Computed values

Calculations on ReMoWO9 [P3m1] with TPSS (remark: doubtful: it includes the strain energy of another functional's geometry) yield an energy of mixing from ReW2O9 and ReMo2O9 in the P-3m1 structure of -0.174 meV/atom.